Computed values

Within HSE06, AuSO$_{4}$ (No. 15) is found to have a theoretical band gap of 2.4 eV.

Cs$_{2}$MnF$_{6}$ (cesium manganese fluoride) (No. 225) was studied in HSE06, where its theoretical band gap equals 5.6 eV.

intermetallic MgZrPt$_{2}$Bi$_{2}$ (No. 122) was studied in HSE06, where its theoretical band gap equals 0.0 eV.

Within HSE06, CuGaAl4Se8 (P-42m) is found to have a theoretical band gap of 2.0 eV.

Within r2SCAN, intermetallic TiAgAu$_{2}$ (No. 123) is found to have a theoretical band gap of 0.0 eV.

Within HSE06, Ca$_{2}$Ir$_{2}$ZnGe$_{3}$ (calcium iridium zinc germanide) (No. 8) is found to have a theoretical band gap of 0.0 eV.

Within HSE06, CaZn(TeO3)2 (C2/c) is found to have a theoretical band gap of 4.5 eV.

Within r2SCAN, CsRb$_{2}$NpF$_{8}$ (cesium rubidium neptunium fluoride) (No. 119) is found to have a theoretical band gap of 0.9 eV.

intermetallic CaAu$_{2}$Zn$_{2}$ (No. 139) was studied in r2SCAN, where its theoretical band gap equals 0.0 eV.

Within HSE06, Na2BaCoV2O8 (P-3) is found to have a theoretical band gap of 3.7 eV.

Li$_{3}$Fe(CO$_{3}$)(PO$_{4}$) (No. 11) was studied in r²SCAN+U, where its theoretical band gap equals 3.5 eV.

Ba2SrYO4 (P2/m) was studied in r2SCAN, where its theoretical band gap equals 0.0 eV.

Within HSE06, Ca$_{2}$Fe$_{9}$O$_{13}$ (calcium iron oxide) (No. 12) is found to have a theoretical band gap of 0.0 eV.

KBaAsO4 (Pnma) was studied in HSE06, where its theoretical band gap equals 6.0 eV.

Rb4AgAuP2 (C2/m) was studied in r²SCAN+rVV10, where its theoretical band gap equals 1.2 eV.

Within HSE06, GaMo$_{4}$Se$_{8}$ (gallium molybdenum selenide) (No. 44) is found to have a theoretical band gap of 0.9 eV.

Within GW (G0W0 from r²SCAN), YSc$_{2}$N$_{3}$ (yttrium scandium nitride) (No. 164) is found to have a theoretical band gap of 1.1 eV.

AgPdCl$_{4}$ (silver palladium chloride) (No. 2) was studied in HSE06, where its theoretical band gap equals 1.2 eV.

intermetallic Pr$_{3}$Co$_{3}$Ga (No. 63) was studied in r2SCAN (remark: 4f levels left out), where its theoretical band gap equals 0.0 eV.

SrAl$_{2}$S$_{4}$ (strontium aluminum sulfide) (No. 97) was studied in HSE06, where its theoretical band gap equals 5.0 eV.

Within HSE06, LiAg$_{2}$F$_{4}$ (lithium silver fluoride) (No. 70) is found to have a theoretical band gap of 0.0 eV.

Within r²SCAN+rVV10, Ti$_{3}$TeS$_{5}$ (No. 156) is found to have a theoretical band gap of 0.0 eV.

SrCo(SeO$_{4}$)$_{2}$ (No. 148) was studied in HSE06, where its theoretical band gap equals 4.2 eV.

Within HSE06, Cu$_{2}$TaF$_{8}$ (copper tantalum fluoride) (No. 164) is found to have a theoretical band gap of 0.0 eV.